DFT results

TaMoN2 (space group Pmm2) (Pmm2 order with 50% unlike pairs) was studied in BEEF-vdW (remark: doubtful: it includes the strain energy of another functional's geometry), where its total energy minus that of the Pmm2 configuration in which 17% of pairs are unlike equals -11.33 meV atom⁻¹.